We ran DFT (PBEsol) on disorder due to antisite defects in Al2Ti (Cmmm, No. 65) (degree of long-range order 0.74 on a scale from 0 (random) to 1 (ordered), ferromagnetic initial guess) (remark: relaxed without spin) and found that its volumetric mass density is 3.56 g/cc and its (V − V_perfect)/V_perfect at equal number of lattice sites (uncertainty ≥ 0.5 pp) is 1.7 %.

When lanthanum-doped wurtzite Zn0.67Mg0.33O (4.17% of the cation sites) with 2.08% compensating cation vacancies (no applied stress, one SQS realization with cell contents Zn29Mg16La2O48) is calculated with r²SCAN+rVV10, the crystallographic density is 4.826 g/cc, the effective polar phonon frequency for E ⊥ c is 411 1/cm and the effective polar phonon frequency parallel to c is 350 1/cm.

We ran DFT (PBEsol) on Rh randomly substituted for Ti in TiSi2 (Fddd, No. 70) (defect-to-lattice-site ratio 2.9:100, corresponding to 9% of the titanium positions) and found that its volumetric mass density is 4.39 g/cc and its (V − V_perfect)/V_perfect at equal number of lattice sites (uncertainty ≥ 0.5 pp) is -0.6 %.

We ran DFT (PBEsol) on W72N18O10 with an amorphous structure (quenched from the melt) (remark: a learned potential made the glass) and found that its mass-to-volume ratio m/V is 16.8 g/cc.

When solid Fe(C5F5)(C5H5) (C5F5 has SMILES Fc1c(F)c(F)[c-](F)c1F) (molecular crystal, space group P21/m, 2 formula units per primitive cell) is calculated with rev-vdW-DF2, the dens. is 2.021 g/cc, the lattice constant along the unique axis is 10.584 Å and the lowest optical phonon frequency at Γ is 22 1/cm.

When Cu randomly substituted for Co in CoSi2 (Fm-3m, No. 225) (defect-to-lattice-site ratio 2.9:100, corresponding to 9% of the cobalt positions) is calculated with DFT (PBEsol), the volumetric mass density is 5.08 g/cc and the (V − V_perfect)/V_perfect at equal number of lattice sites (uncertainty ≥ 0.5 pp) is 0.6 %.

When W randomly substituted for Ir in Ir (Fm-3m, No. 225) (12.0 defects per 100 lattice sites) is calculated with DFT (PBEsol), the volumetric mass density is 22.3 g/cc and the (V − V_perfect)/V_perfect at equal number of lattice sites (uncertainty ≥ 0.5 pp) is 0.9 %.

We ran DFT (PBEsol) on Ru65Ta35 with an amorphous structure (quenched from the melt) (remark: a learned potential made the glass) and found that its mass-to-volume ratio m/V is 14.2 g/cc.

We ran r²SCAN+rVV10 on Pca2₁ ZrO2 with 6.25% Y on cation sites and 3.12% Cl on anion sites (no applied stress, one SQS realization with cell contents Zr30Y2O62Cl2) and found that its crystallographic density is 5.933 g/cc and its effective polar vibrational mode frequency is 292 1/cm.

We ran rev-vdW-DF2 on solid Zr(C11H20N3)(iPr-guan)(NMe2)2 (C11H20N3 has SMILES CC(C)(C)n1ccn(C(C)(C)C)c1=[N-]) (molecular crystal, space group P212121, 4 formula units per primitive cell, hypothetical packing copied from the Ti analogue) and found that its dens. is 1.215 g/cc, its minimum lattice parameter, min(a, b, c) is 11.398 Å, its second-shortest cell length is 14.378 Å and its largest lattice constant is 18.144 Å.

When wurtzite-structure GaN containing 25 at.% calcium and 12.5 at.% niobium relative to total cations (no applied stress, one SQS realization with cell contents Ga30Ca12Nb6N48) is calculated with r²SCAN+rVV10, the crystallographic density is 4.996 g/cc, the effective polar phonon frequency for E ⊥ c is 456 1/cm and the effective polar phonon frequency parallel to c is 385 1/cm.

We ran r²SCAN+rVV10 on O-deficient, Mg-doped monoclinic Hf0.5Zr0.5O2 (P21/c), 6.25% of cation sites holding Mg and 3.12% of O sites empty for charge neutrality (εxx = εyy = -2% referred to the polar phase's (111) plane, this phase's own lowest-energy orientation, one SQS realization, Hf15Zr15Mg2O62) (remark: the monoclinic phase is strongly distorted) and found that its crystallographic density is 7.738 g/cc and its effective polar vibrational mode frequency is 307 1/cm.